clean tungsten (110) surface, Mo(CO)6 adsorbed on a full inhibitor layer of benzotriazole (bound by benzotriazole → C6H5N3*; 2.0 per nm²), less one molecule per cell,, A = 1.48 nm² per cell; optB88-vdW//r²SCAN+rVV10 (remark: not checked against measurements); molecular adsorption energy (negative if bound) -0.56 eV
a-SiO2 slab with 4.1 surface OH per nm², MoO2Cl2 adsorbed on a full inhibitor layer of butyltrihydroxysilane (bound by Si(nBu)(OH)3 + H* → SiC4H11O2* + H2O; 2.8 per nm²), A = 1.45 nm² per cell; HSE06-D3(BJ)//r²SCAN+rVV10 (remark: not checked against measurements; one patch of a glass that a learned potential made; the slab has a lower form); molecular adsorption energy (negative if bound) -0.99 eV
clean ruthenium (0001) surface, bis(cyclopentadienyl)ruthenium adsorbed on a full inhibitor layer of pyridine (bound by pyridine → pyridine*; 2.5 per nm²), A = 1.57 nm² per cell; rev-vdW-DF2//r²SCAN+rVV10 (remark: not checked against measurements); molecular adsorption energy (negative if bound) -0.66 eV
amorphous Al2O3 with 7.2 OH/nm², functionalized by O-H* + MoOCl4 → O-MoOCl3* + HCl, H2 adsorbed, A = 1.11 nm² per cell; optB88-vdW//r²SCAN+rVV10 (remark: not checked against measurements; one patch of a glass that a learned potential made; the slab has a lower form); molecular adsorption energy (negative if bound) -0.14 eV
amorphous Si3N4 with 4.3 NH2 and 4.3 NH per nm², (2,4-dimethylpentadienyl)(ethylcyclopentadienyl)ruthenium adsorbed on a full inhibitor layer of acetic acid (bound by AcOH + NH2* → C2H3O2* + NH3; 4.3 per nm²), 1.16 nm² cell; rev-vdW-DF2//r²SCAN+rVV10 (remark: not checked against measurements; one patch of a glass that a learned potential made; the slab has a lower form); molecular adsorption energy (negative if bound) -0.85 eV
clean TiN(100) surface, MoO2Cl2 adsorbed on a full inhibitor layer of CF3COOH (bound by CF3COOH → C2O2F3* + ½ H2; 5.6 per nm²), less one molecule per cell,, A = 1.78 nm² per cell; optB88-vdW//r²SCAN+rVV10 (remark: not checked against measurements); molecular adsorption energy (negative if bound) -1.72 eV
a-HfO2 slab with 6.7 surface OH per nm², tricarbonyl(trimethylenemethane)ruthenium adsorbed, A = 1.19 nm² per cell; rev-vdW-DF2//r²SCAN+rVV10 (remark: not checked against measurements; one patch of a glass that a learned potential made); molecular adsorption energy (negative if bound) -0.68 eV
clean molybdenum (110) surface, tetrakis(ethylmethylamido)hafnium adsorbed, A = 1.12 nm² per cell; r²SCAN+rVV10 (remark: crowded by its periodic images); molecular adsorption energy (negative if bound) -3.63 eV
clean copper (111) surface, CF3COOH adsorbed, A = 0.88 nm² per cell; RPBE//r²SCAN+rVV10 (remark: not checked against measurements); molecular adsorption energy (negative if bound) 0.18 eV